Simulation summary

hydroxylated bixbyite In2O3(111), with 3.4 bridging OH per nm², reaction OH* + CF3COOH → O2CCF3* + H2O (surface group's replacement), 1.78 nm² cell / ωB97M-V//r2SCAN+rVV10 (remark: not checked against measurements) / reaction energy (from the separated reactants to the separated products, at the best site found) -1.22 eV